A Zn atom (bonded to 4 O; 2.94 Å from the defect) at interstitial H (charge -1; as a hydroxyl; nearest metals Ga at 2.4 Å, Zn at 2.4 Å, Ga at 2.7 Å, Ga at 2.9 Å and Ga at 2.9 Å) in gallium zinc oxide (amorphous, 2 Ga per 1 Zn) was studied in DFT (r2SCAN) (remark: such values missed their lab check; a learned potential made the glass; metals trap two of the electrons, and in HSE06 such forms are almost never as stable as charge +1; includes a lasting rearrangement of the glass), where its C_Q (e²qQ/h) of ⁶⁷Zn equals 33.3 MHz and its quadrupolar asymmetry equals 0.21.

Within ωB97M-V/SMD//B3LYP-D4, the aqueous cleavage of the In-O bond of In(OH)2(H2O)-OSn(OH)3 (a cluster model of an oxide of In, Ga, Zn or Sn, such as IGZO or ITO) by HF2⁻ (3 further explicit waters, etchant at 1 mol/L, a path on which the metal first binds the new group) (remark: this method missed its lab check; includes the metal's uptake of water; the metal may hold too few waters; forms with a further bridge, which can be much lower, were left out) is found to have an Eel(reactant complex) − Eel(separated reactants) of -171.2 kJ mol⁻¹, an electronic energy of the In–F bond-forming first transition state with respect to the separated reactants of -136.7 kJ mol⁻¹, a ΔEel(INT1, bond intact, new non-aqua ligand on the metal) vs. separated reactants of -194.8 kJ mol⁻¹, an electronic energy change from the separated reactants to the second transition state, in which a new In–F bond is formed of -163.2 kJ mol⁻¹, a ΔEel of INT2 vs. separated reactants (scissile bond intact, new non-aqua ligand on the metal) of -206.5 kJ mol⁻¹ and a ΔE(TS3, In–O cleavage) relative to isolated reactants of -169.3 kJ mol⁻¹.

the gas-phase dissociative ionization e⁻ + SnMe2F2 → SnMeF2 + CH3⁺ + 2 e⁻ was studied in ωB97M-V//ωB97X-D3(BJ) (remark: not checked against measurements), where its 0 K thermochemical limit for the reaction equals 12.69 eV.

the reaction CH3CHCH* → CH3CCH* + H* on Al-terminated θ-CuAl2(001) was studied in RPBE//rev-vdW-DF2 (remark: not checked against measurements), where its ΔrE for separately adsorbed species equals 0.59 eV.